RuAl (Pm-3m), Sc substitutional on Al by DFT-r2SCAN => Bader charge of Sc 1.50 e, magnetic moment of Sc 0 μB, shortest Sc-Ru distance 2.66 Å, shortest Sc-Al distance 2.98 Å
alpha-Al2O3 (R-3c), F on O's site next to La on Al's site, charge +1, atom: O with 3 Al at 1.84 to 1.92 Å and 1 La at 2.47 Å, 2.5 Å from the defect by PBEsol ΔSCF on r2SCAN geometries (remark: such values missed their lab check) => core-level O 1s binding-energy shift (relative to the perfect crystal) -0.04 eV
H-transfer step from adsorbed CH$_{3}$CH$_{2}$I to the Pt(111) surface, CH$_{3}$CH$_{2}$I* → CH$_{2}$CH$_{2}$I* + H* by r2SCAN+rVV10//rev-vdW-DF2 (remark: the same calculation in rev-vdW-DF2 missed its lab check; further bonds break past the saddle) => activation barrier from the adsorbed reactant 0.25 eV, energy of the transition state relative to the gas-phase reactant -1.23 eV
AlH/NiAl(100) (Al-terminated) by rev-vdW-DF2 => net Bader charge on the adsorbate 0.17 e, work function change on adsorption (one adsorbate per 1.0 nm²) 0.45 eV, highest harmonic wavenumber of the adsorbate 1820 cm-1
aqueous conversion of [Sn(C6H4O2)2]²⁻ (distorted seesaw, singlet, ligand bound by 4 phenolic O) to [Sn(C6H4O2)2(H2O)]²⁻ (seesaw, singlet, ligand bound by 3 phenolic O), balanced by liquid water; ligand, in any protonation state: catecholate by PBE0-D3(BJ)/SMD//B3LYP-D4 with no outer waters (remark: not checked against measurements) => standard Gibbs energy change at 25 °C 28.4 kJ/mol
amorphous phase of In-Ga-Zn-O with 3:1:2 cation stoichiometry, metal with a share of the trapped electrons at an O vacancy holding one H (charge -1; with two electrons trapped on metals) by DFT-r2SCAN (remark: such values missed their lab check; a learned potential made the glass; most sites may ionize in a larger cell; some sites aren't minima in HSE06; most sites are probably less stable than at charge +1) => size of the quadrupole coupling C_Q of ⁷¹Ga (mean over 6 sites where that is Ga) 17.3 MHz, size of the quadrupole coupling C_Q of ⁷¹Ga (lowest of 6 sites where that is Ga) 12.9 MHz, size of the quadrupole coupling C_Q of ⁷¹Ga (highest of 6 sites where that is Ga) 22.2 MHz, scatter (1σ) of the size of the quadrupole coupling C_Q of ⁷¹Ga (over 6 sites where that is Ga) 3.0 MHz
initially bare monoclinic WO3(001), after replacing 3.7 O per nm² by 2 Cl each, reaction O(surface) + 2 HCl(g) → 2 Cl(surface) + H2O(g), 1.08 nm² cell by r2SCAN+rVV10 (remark: not checked against measurements) => mean reaction energy (from zero up to this coverage) -0.74 eV, mean reaction energy (from 2.8 per nm² up to this coverage) -1.04 eV
zincblende GaP (F-43m), defect pair of a P-site vacancy and a Si substitutional on Ga, charge +1, spin 1/2, about Cs symmetry, nucleus: Ga with 3 P at 2.38 to 2.44 Å, 3.65 Å from the atom with the most spin, mean of 2 alike by PBEsol on HSE06 geometries (remark: this charge is never the stable one) => net spin on the atom (in its Voronoi cell) 0.081 electrons